First-principles data

lead titanium tin oxide Pb₂TiSnO₆ (P4/mmm), at 10 GPa by DFT (r2SCAN) → calculated VBM–CBM gap 2.15 eV
CaBe2As2 (P-3m1), +2% uniaxial strain along [0001] by GW (G₀W₀@PBEsol) → calculated VBM–CBM gap 1.43 eV